- MgMn3O8Ti (C2/m, #12): r2SCAN+U effective mass of electrons along the crystallographic b axis 1.4 m₀, electron effective mass in a direction tilted 2 degrees from the a axis 4.0 m₀, electron effective mass m_e* at 2° from the (001) normal 29 m₀
- CoCr2O6Ti (R3, #146): r2SCAN+U ab-plane effective electron mass 7.2 m₀, electron effective mass along [001] 5.1 m₀
- BaH2O (P4/nmm, #129): DFT (r2SCAN) ab-plane effective electron mass 0.49 m₀, electron effective mass along [001] 0.63 m₀
- AgHgAlF6 (P-31c): DFT (r2SCAN) ab-plane effective electron mass 0.54 m₀, electron effective mass along [001] 0.71 m₀
- EuAt2·2H2O (C2/c, #15): DFT (r2SCAN) m_e* at 3° from c 0.21 m₀, effective mass of electrons along the crystallographic b axis 0.22 m₀, conduction-band effective mass 3° off the bc-plane normal 0.23 m₀
- C17H10F4N2 (P-1, #2): r2SCAN+rVV10 conduction-band effective mass at 20° from [011] 6.5 m₀, conduction-band effective mass at 4° from [1−11] 8.0 m₀, conduction-band effective mass at 25° from [10−1] 30 m₀
- CsRb2Tl3Br6 (C2/m): r2SCAN+rVV10 conduction-band effective mass at 19° from [101] 0.40 m₀, effective mass of electrons along the crystallographic b axis 0.41 m₀, conduction-band effective mass at 22° from [10−1] 0.70 m₀
- manganese(II) phosphate fluoride (C2/c, #15): r2SCAN+U conduction-band effective mass 17° off the bc-plane normal 0.47 m₀, m_e* at 17° from c 0.49 m₀, effective mass of electrons along the crystallographic b axis 0.52 m₀
- MnO8P2Sn (P2_1/m, #11): r2SCAN+U effective mass of electrons along the crystallographic b axis 0.43 m₀, m_e* at 4° from c 0.77 m₀, conduction-band effective mass 4° off the bc-plane normal 0.89 m₀
- Cl8FeP (Pbcm, #57): r2SCAN+U+rVV10 m_e*[100] 15 m₀
- TlNb(PO4)2 (C2/m): DFT (r2SCAN) effective mass of electrons along the crystallographic b axis 0.72 m₀, electron effective mass in a direction tilted 11 degrees from the a axis 4.0 m₀, electron effective mass m_e* at 11° from the (001) normal 7.6 m₀
- Ba5(O2)(PO4)3 (P63/m): DFT (r2SCAN) electron effective mass along [001] 24 m₀
- K4(H6TeO6)(P4O12)·2H2O (C2/c, #15): DFT (r2SCAN) effective mass of electrons along the crystallographic b axis 1.3 m₀, electron effective mass in a direction tilted 7 degrees from the a axis 1.3 m₀, electron effective mass m_e* at 7° from the (001) normal 1.8 m₀
- Cr3(PO4)2 (P21/c): r2SCAN+U electron effective mass perpendicular to the ab plane 5.2 m₀, effective mass of electrons along the crystallographic b axis 47 m₀
- Dy2PrTe6Tl3 (C2/m, #12): r2SCAN+rVV10 m_e*[100] 0.39 m₀, effective mass of electrons along the crystallographic b axis 0.45 m₀, electron effective mass perpendicular to the ab plane 4.1 m₀
- GaO3Sb (R-3, #148): r2SCAN+rVV10 ab-plane effective electron mass 0.93 m₀, electron effective mass along [001] 3.2 m₀
- NaRb2S4U (P2/m, #10): r2SCAN+rVV10 effective mass of electrons along the crystallographic b axis 13 m₀
- PrScO3 (Pnma): DFT (r2SCAN) effective mass of electrons along the crystallographic b axis 1.1 m₀, m_e*[100] 1.9 m₀, electron effective mass along [001] 2.2 m₀
- Y5CuW8O32 (C2): DFT (r2SCAN) effective mass of electrons along the crystallographic b axis 1.6 m₀, m_e*[100] 2.2 m₀
- GaNbO6V (P4_2nm, #102): r2SCAN+U ab-plane effective electron mass 3.2 m₀, electron effective mass along [001] 4.6 m₀
- Ag2HgGeTe2S2 (C2): r2SCAN+rVV10 effective mass of electrons along the crystallographic b axis 0.10 m₀, electron effective mass m_e* at 33° from the (001) normal 0.11 m₀, electron effective mass in a direction tilted 33 degrees from the a axis 0.16 m₀
- Cl6LiPu (P-31m, #162): r2SCAN+rVV10 ab-plane effective electron mass 17 m₀, electron effective mass along [001] 20 m₀
- KO6Rb3Rh2 (C2/m, #12): DFT (r2SCAN) effective mass of electrons along the crystallographic b axis 28 m₀
- BeCoI4 (I-4, #82): r2SCAN+U+rVV10 ab-plane effective electron mass 14 m₀, electron effective mass along [001] 8.7 m₀
- Bi2Cl9Fr3 (P-3m1, #164): r2SCAN+rVV10 ab-plane effective electron mass 0.55 m₀, electron effective mass along [001] 1.1 m₀
- NaO8P2Sb (C2/m, #12): DFT (r2SCAN) effective mass of electrons along the crystallographic b axis 0.51 m₀, electron effective mass in a direction tilted 6 degrees from the a axis 1.4 m₀, electron effective mass m_e* at 6° from the (001) normal 2.1 m₀
- Cl4FO2U2 (Cmmm, #65): r2SCAN+U effective mass of electrons along the crystallographic b axis 1.5 m₀, m_e*[100] 3.4 m₀
- BrCNaO2 (C2/m, #12): DFT (r2SCAN) electron effective mass m_e* at 12° from the (001) normal 0.45 m₀, electron effective mass in a direction tilted 12 degrees from the a axis 0.53 m₀, effective mass of electrons along the crystallographic b axis 0.59 m₀
- Magnéli phase O9Ti5: r2SCAN+U conduction-band effective mass at 13° to the b direction 7.7 m₀, conduction-band effective mass 42° off the bc-plane normal 26 m₀, electron effective mass m_e* at 30° from the (001) normal 49 m₀
- Fe3Li5Mn2O10 (P-1, #2): r2SCAN+U electron effective mass along [1−10] 5.8 m₀, conduction-band effective mass at 11° from [110] 31 m₀, electron effective mass m_e* at 10° from the (001) normal 48 m₀
- magnetoplumbite-type strontium hexagallate: DFT (r2SCAN) ab-plane effective electron mass 0.28 m₀, electron effective mass along [001] 0.31 m₀
- Fr3VCl6·4H2O (Immm, #71): r2SCAN+U m_e*[100] 7.3 m₀